Crystal  Space group  System  Method  Remark  Maximum zone-center phonon frequency (no LO-TO splitting) [1/cm]
monoclinic Ca4CdSe6Sr  C2/m, #12  -1.2% equibiaxial strain in (010)  DFT (r2SCAN)  without LO-TO splitting  238
trigonal AsGaIn5P5  P3m1, #156  +2% biaxial (11-20) strain at constant perpendicular cell length  PET-OMat-S (machine-learned potential)  without LO-TO splitting  321
orthorhombic AsNiSc2  Amm2, #38  -3% biaxial (001) strain at constant perpendicular cell length  DFT (r2SCAN)  without LO-TO splitting  295
tetragonal GaRbTe2  I4/mcm, #140  -  DFT (r2SCAN)  without LO-TO splitting  225